First-principles data

compound, space group, system, method, remark, result
Sn4P5N3, R3, -, MACE-MPA-0 (machine-learned potential), doubtful: it relaxed to a cell whose proportions differ from the given one's by over 8%, average volume per atom 19 Å3/atom
W2S2SeTe, "Cm, No. 8", -, DFT-LDA, doubtful: it includes the strain energy of another functional's geometry, formation energy per atom -0.7 eV per atom
Ca2RhAl3, "R-3m, No. 166", "strontium at the calcium position, 1 in 8", r²SCAN, -, D(E) averaged from about 0.4 eV below to about 0.4 eV above E_F 0.475 states/eV per atom
CaLa2Pt2, P4/mbm, "(100) surface, 7.9 Å film", MS-B86bl, -, E_vac − E_F 2.6 eV
Ba2CaPbSe4, "P2/m, No. 10", -, DFT-LDA, -, computed bandgap 1.9 eV
Pb6Te3Se2S, "Pmm2, No. 25", -, r²SCAN, doubtful, conduction-band effective mass 0.18 m₀
zirconium ruthenium phosphide, "P31m, No. 157", "arsenic at the phosphorus position (next to 3 Ru and 6 Zr), 1 in 9", r²SCAN, "doubtful: the average over energy may be far from the value at the Fermi level itself, and can even change the other way", D(E) averaged from about 0.4 eV below to about 0.4 eV above E_F 0.482 states/eV per atom
HfTiPdCu, "P4mm, No. 99", "(1 1 0)-oriented surface, 9.1 Å film", r²SCAN, -, surface energy σ 1.8 J m-2
Cd2ZnS3, Cm, -, HSE, -, computed largest eigenvalue gap in the neighborhood of the Fermi level 2.276 eV; computed energy gap between occupied and unoccupied states 2.276 eV
HPbOI, -, 2D sheet, vdW-DF-cx, -, electron affinity χ 3.2 eV
Mg4La2PtAg, "Amm2, No. 38", "(1 1 0)-oriented surface, 5.8 Å film", HSEsol, doubtful: it includes the strain energy of another functional's geometry, surface energy σ 1.1 J m-2
CdZn2SSe2, "I-4m2, No. 119", -, GGA-PBEsol, -, formation energy per atom -0.7 eV per atom
Ga4BAs4Sb, R3m, -, HISS, -, computed bandgap 0.0 eV
Au6In2Sn, C2/m, "(010) surface, 8.0 Å film", HSE, -, computed bandgap 0.0 eV
Y5InSe4, "I4/m, No. 87", -, PET-OMat-S (machine-learned potential), -, compression modulus 65 GPa
Ta2NbWS8, P3m1, "V substituting for Ta (site 2 of 2), 1 in 6", r2SCAN+rVV10, doubtful: it includes the strain energy of another functional's geometry, substitutional energy 0.2 eV